Calculated properties

Formula  Symmetry  Case  Method  Remark  Result
trigonal ordered AlAs0.75Sb0.25  P3m1  -  SG4  -  electron effective mass 0.15 m_e
monoclinic O7 P2 Sr2  C2/m  -  DFT-PBEsol  without LO-TO splitting  highest zone-center phonon 1074 cm-1
tetragonal Ca1 Ga1 Sc1  P4/nmm  -  DFT-PBEsol  -  bulk modulus 44 GPa
tetragonal Cr7 Mo1  I4/mmm  under biaxial strain of +2% in the (001) plane  DFT-r2SCAN  -  strain normal to the (001) plane -1.081 %
cubic Co4 Hf1 Pt1  F-43m  -  PBEsol+DMFT  -  largest lasting moment of a d shell in the paramagnet 0.727 μB; largest instantaneous moment of a d shell 1.573 μB; mass enhancement of the quasiparticles 2.075
LiFeCl4  I-4  -  DFT-HSE06  doubtful: it relaxed to a cell whose proportions differ from the given one's by over 8%  lowest optical phonon at the zone centre (negative if imaginary) 44.25 cm⁻¹
monoclinic Ag1 K1 S2 Zn1  P2/c  -  DD-RSH-CAM  -  theoretical band gap 3.50 eV
tetragonal Hf2 Ta1 W3  P4/mmm  -  TPSS  -  formation energy 0.10 eV/atom
monoclinic Ga1 In2 N3  Pm  -  DFT-PBEsol  -  formation energy -0.14 eV/atom
tetragonal ordered PdIn0.5Ga0.5  P4/mmm  -  DFT-HSE06  -  bulk modulus 137 GPa
monoclinic Cd1 Mg1 S4 Zn2  Cm  (001)-plane biaxial strain: +2.4%, cell clamped out of plane  DFT-PBEsol  without LO-TO splitting  highest zone-center phonon 323 cm-1
BaSrTiNbO6  F-43m  on the lattice of BaSrZrNbO6  DFT-r2SCAN  -  electron-phonon coupling constant λ 0.319; electrons' mean free path at 300 K 5.574 nm
tetragonal Ca2 Mg1 N1 Sb1  P4/mmm  -  r2SCAN0+SOC  -  volume 20.5 Å³/atom
monoclinic Ag1 Au1 Ni10  C2/m  -  PBEsol+SOC  -  magnetic moment 0.44 μB/atom
SnMoS3Te  P3m1  -  DFT-PBEsol  doubtful: it includes the strain energy of another functional's geometry  formation energy -0.29 eV/atom
tetragonal Hf1 Sn1 Ta1 Ti1  P4mm  -  DFT-r2SCAN  -  resistivity at 300 K 33.0 μΩ cm